| compound | case | functional | remark | result |
|---|---|---|---|---|
| hydroxylated ($\bar{1}$11)-oriented monoclinic HfO$_{2}$ surface with 2.3 × 10¹⁴ terminal and 2.3 × 10¹⁴ bridging OH per cm² | band of the antisymmetric C-H stretch of CH3 bonded to Si (6 modes per cell) at the reacting site after the step O-H* + SiMe3(NMe2) → O-SiMe3* + HNMe2, supercell cross-section 1.3 nm² | r2SCAN+rVV10 | the product may have lower forms | mean bond distance of the stretching bonds 1.096 Å; bond-parallel Cartesian force constant k$_{∥}$ between the two bonded atoms 29.8 eV/Å² |
| the aqueous cleavage of the Sn-O bond of Sn(CH3)(OH)2-OSn(OH)2CH3 (a cluster model of a tin-oxo resist) by F⁻ | 3 further explicit waters, etchant at 1 mol/L, a path on which the metal first binds the new group | LC-ωPBE-D3(BJ)/SMD//B3LYP-D4 | this method missed its lab check; the metal has fewer neighbors than in many solids, so may react far more easily than its film; the metal may hold too few waters; ωB97M-V's barriers on metals are below measured ones; forms with a further bridge, which can be much lower, were left out | effective activation Gibbs energy at 25 °C (maximum rise above the lowest preceding minimum, reactants included) 36.3 kJ mol⁻¹; lg(k/s⁻¹) per bond from Eyring theory at 25 °C and c(etchant) = 1 mol/L 6.4 |
| gas-phase dissociation SiCl2(NMe3) → SiCl(NMe3) + Cl | - | ωB97M-V//ωB97X-D3(BJ) | not checked against measurements | BDE at 0 K 4.56 eV |
| gaseous B(PH3) | name: (phosphine)boron | ωB97M-V without VV10//ωB97X-D3(BJ) | a ground state's spin is unsure | permanent dipole moment 3.94 D |
| amorphous indium-zinc oxide (1:1 In:Zn) | O atom (neighbours Zn at 2.05 Å (which has 4 O), Zn at 2.07 Å (4 O), In at 2.26 Å (6 O), In at 2.37 Å (6 O); 3.35 Å from the defect) at an O vacancy holding one H (charge -1; as H on metal; the missing O was bonded to 4 In; nearest metals In at 1.9 Å, In at 2.1 Å, In at 2.3 Å, In at 2.6 Å and Zn at 3.1 Å) | HSE06 ΔSCF on r2SCAN geometries | not checked against measurements; a learned potential made the glass; it may ionize in a larger cell; metals trap two of the electrons, and in HSE06 such forms are almost never as stable as charge +1; without the cell's charged background, about 0.2 eV higher per unit of positive charge | O 1s BE shift vs. mean O BE of the defect-free film -0.78 eV |
| structural model 2 of the Si(001)/SiO$_{2}$ interface | Si dangling bond (backed by three Si, a model of the Pb1 centre) near the interface, 1.1 Å into the Si from interface 2, total charge +1, reaction: Si-H + H on an anion → bare Si + H2 | r2SCAN + transition-state theory with a kT/h prefactor | one path at one site in one model; the H2 is bound to the site; the same calculation in HSE06 missed its lab check | log₁₀ of the forward reaction rate (s⁻¹) including zero-point energy at 125 °C 7.5; log₁₀ of the forward reaction rate (s⁻¹) including zero-point energy at 400 °C 9.9; log10 of the ZPE-corrected reverse rate constant in s⁻¹ at 125 °C 9.0; log10 of the ZPE-corrected reverse rate constant in s⁻¹ at 400 °C 10.8 |
| the reaction CH2CH* → C2H2* + H* on Mo(321) | - | r2SCAN+rVV10//rev-vdW-DF2 | not checked against measurements | ΔE of reaction with adsorbates at infinite separation -1.03 eV |
| removal of one chlorine atom from an isolated FeCl$_{2}$ molecule to leave FeCl | - | ωB97M-V//ωB97X-D3(BJ) | not checked against measurements; a ground state's spin is unsure | BDE at 0 K 4.81 eV |
| bare (100) face of TiN | bis(ethylbenzene)molybdenum adsorbed on a full inhibitor layer of bis(dimethylamino)dimethylsilane (bound by SiMe2(NMe2)2 → SiC4H12N* + C2H6N*; 1.1 per nm²), simulation cell cross-section 1.78 nm² | r2SCAN+rVV10 | - | shortest adsorbate–surface H–Ti distance (H of the adsorbate, Ti of the surface) 3.08 Å; h(Mo) of the precursor above the uppermost heavy atom of the unperturbed layer 2.9 Å; adsorbate net charge from Bader analysis -0.01 e |
| reduced-density amorphous InGaZnO$_{4}$ (ρ = 4.75 g cm⁻³) | O atom (bonded to 2 In and 2 Zn; 2.64 Å from the defect) at an O vacancy holding two H (charge 0; as two H on metals; the missing O was bonded to 1 In and 3 Zn; nearest metals Zn at 1.9 Å, In at 2.0 Å, Zn at 2.1 Å, Zn at 2.9 Å and Zn at 3.1 Å) | LAK on r2SCAN geometries | such values missed their lab check; a learned potential made the glass; the sign means little, as η is near 1 | C_Q(¹⁷O) 2.16 MHz |
| Ti-substituted IrAl(110) (one Al replaced in the terminating Al/Ir plane) | - | BEEF-vdW on rescaled rev-vdW-DF2 geometries | the same calculation in rev-vdW-DF2 missed its lab check on pure metals | substitution energy of Ti for Al relative to bulk Ti and bulk Al 0.08 eV; segregation energy relative to the equivalent site 4.4 Å below the surface (negative if this site is favored) 0.03 eV |
| reaction in which H$_{2}$O$_{2}$ in water oxidizes the germanium–silicon bond of the SiGe model cluster Ge(SiH$_{3}$)(OH)$_{2}$-SiH$_{3}$ | microsolvated by 4 additional H2O, c(etchant) = 1 mol/L, oxidation in multiple steps | r2SCAN-D4/SMD//B3LYP-D4 | this method missed its lab check | ΔG(separated reactants → reactant complex) at 25 °C 10.3 kJ mol⁻¹; free energy of the intermediate before bond cleavage with respect to the isolated reactants at 25 °C 61.6 kJ mol⁻¹; Gibbs energy of the second transition state relative to the separated reactants (Ge-O forms, Ge-Si breaks, O-O breaks and 3 H transfers, 25 °C) 50.1 kJ/mol; ΔG(separated reactants → product complex) at 25 °C -437.6 kJ mol⁻¹ |
| polar orthorhombic (Pca21) HfO2 with Sc on 6.25% of the cation sites and compensating vacancies on 1.56% of the O sites | (111) film at +3% biaxial strain, one quasi-random Hf30Sc2O63 cell | DFT-r2SCAN | not checked against measurements | average clamped static dielectric constant 29.7; static dielectric constant perpendicular to the film plane at constant strain 26.6; ⟨ε$_{∞}$⟩ 4.63; static dielectric constant along the long a axis at fixed strain 20.4; static relative permittivity ε$_{r}$ along the b axis at constant strain 30.1; ε$_{c}$ at fixed strain (static, polar axis) 38.6 |
| amorphous SiO$_{2}$ surface bearing 4.1 OH groups per nm² | reaction O-H* + O-Si(OEt)3* → (O)2Si(OEt)2* + EtOH (later ligand exchange; following O-H* + Si(OEt)4 → O-Si(OEt)3* + EtOH; the grafted Si is bonded to one O of the surface), periodic surface cell, 1.45 nm² | transition-state theory on r2SCAN+rVV10 | this method missed its lab check on barriers; one patch of a glass that a learned potential made | decadic logarithm of the kinetic constant for passing over the barrier, k in s⁻¹, at 100 °C -2.4; decadic logarithm of the kinetic constant for passing over the barrier, k in s⁻¹, at 200 °C 0.6; decadic logarithm of the kinetic constant for passing over the barrier, k in s⁻¹, at 300 °C 2.5; decadic logarithm of the kinetic constant for passing over the barrier, k in s⁻¹, at 400 °C 3.8 |
| complex of a Ga vacancy and added H near the a-Al$_{2}$O$_{3}$/a-InGa$_{3}$Zn$_{2}$O$_{8}$ heterointerface | 2.2 Å into the a-InGa$_{3}$Zn$_{2}$O$_{8}$ from interface 1 | HISS | one site in one model; a metastable level in HSE06; the defect moves or rebonds away from this site; includes a wider rearrangement of the stack; the same calculation in HSE06 missed its lab check | (0/-1) charge transition level above the VBM of amorphous InGa$_{3}$Zn$_{2}$O$_{8}$ 2.53 eV |
| BH2OCH(CH2N(CH3)2)(CH3) adsorbed on Ni(111) | - | rev-vdW-DF2 | this method missed its lab check on binding energies | adsorption Gibbs free energy ΔG$_{ads}$(T, p) at T = 200 °C and p = 10 Pa, harmonic approximation -0.45 eV; adsorption Gibbs free energy ΔG$_{ads}$(T, p) at T = 300 °C and p = 10 Pa, harmonic approximation -0.17 eV; adsorption Gibbs free energy ΔG$_{ads}$(T, p) at T = 400 °C and p = 10 Pa, harmonic approximation 0.11 eV |
| vacancy-compensated Ti-doped Al$_{0.67}$Sc$_{0.33}$N in the layered hexagonal phase, kept flat, with 12.5% Ti and 4.17% vacancies per cation site | zero external stress, random alloy modelled by one Al$_{24}$Sc$_{16}$Ti$_{6}$N$_{48}$ SQS | HSE06 on r2SCAN+rVV10 geometries | not checked against measurements | valence band offset relative to the wurtzite phase (anion-aligned) 0.55 eV; shift of the conduction band minimum from its wurtzite-phase value, referenced to the anions -0.46 eV |
| a-Si$_{3}$N$_{4}$ with 4.3 NH$_{2}$/nm² and 4.3 NH/nm² | reaction [C4H10N]H* + Hf(NMe2)4 → [C4H10N]Hf(NMe2)3* + HNMe2 (Hf(NMe2)4 = tetrakis(dimethylamido)hafnium) at a full inhibitor layer of butylamine (bound by BuNH2 → C4H11N*; 1.7 per nm²), simulation cell cross-section 1.16 nm² | optB88-vdW//r2SCAN+rVV10 | not checked against measurements; its edge-sharing tetrahedra may be unusually reactive; one patch of a glass that a learned potential made; other bonds change too; the slab has a lower form | ΔE, separated reactants → adsorbed products -1.58 eV; energy of the separated products relative to the separated reactants -1.08 eV |
| reaction [SbF(OH)$_{5}$]⁻ + HF ⇌ [SbF$_{2}$(OH)$_{4}$]⁻ + H$_{2}$O in aqueous solution | - | PBE0-D3(BJ)/SMD//B3LYP-D4 with 12 explicit outer waters | not checked against measurements, and ωB97M-V/SMD's mean absolute error on binding constants is 1.8 log units | common logarithm of the reaction equilibrium constant at 25 °C 4.2 |
| gas-phase dissociative ionization e⁻ + SnMe3(OiPr) → SnMe2(OiPr)⁺ + CH3 + 2 e⁻ | - | ωB97M-V//ωB97X-D3(BJ) | not checked against measurements | thermodynamic threshold (T = 0 K) 9.35 eV |
| Si–Si cleavage step in silicon wet etching by aqueous HF with H$_{3}$O⁺ (cluster model Si(SiH$_{3}$)(OH)$_{2}$-SiH$_{3}$) | associative mechanism, 3 additional explicit waters, preformed etchant complex at 1 mol/L | ωB97M-V/C-PCM//B3LYP-D4 | this method missed its lab check | effective activation Gibbs energy at 25 °C (maximum rise above the lowest preceding minimum, reactants included) 113.0 kJ mol⁻¹; log10(k$_{Eyring}$/s⁻¹) per bond at 25 °C with 1 mol/L pre-associated etchant -7.0 |
| CH3C(O)CHC(CH2)O adsorbed on Ni/Si-terminated NiSi(010) (axes b < a < c) | - | RPBE//rev-vdW-DF2 | the same calculation in rev-vdW-DF2 missed its lab check | formation energy referenced to gas-phase CH$_{4}$, H$_{2}$O and H$_{2}$ 5.32 eV |
| the aqueous oxidation of the Ge-Si bond of GeF3-SiH3 (a cluster model of SiGe) by HO2⁻ | 3 further explicit waters, etchant at 1 mol/L, multistep oxidation | ωB97M-V/SMD//B3LYP-D4 | this method missed its lab check; ωB97M-V's barriers for Ge and SiGe are far above those from measured etch rates | effective activation Gibbs energy at 25 °C (maximum rise above the lowest preceding minimum, reactants included) 78.1 kJ mol⁻¹; lg(k/s⁻¹) per bond from Eyring theory at 25 °C and c(etchant) = 1 mol/L -0.9 |
| aqueous-phase [La(NO$_{3}$)(H$_{2}$O)$_{7}$]2+ | square antiprismatic, singlet, ligand bound by 1 O; ligand, in any protonation state: nitrate | ωB97M-V/SMD//B3LYP-D4 with no outer waters | - | IAO partial charge of La 1.81 e; q$_{IAO}$(NO$_{3}$ ligand) -0.75 e; mean q$_{IAO}$ per H₂O ligand 0.13 e; intrinsic atomic orbital (IAO) charge of the most positive hydrogen 0.429 e |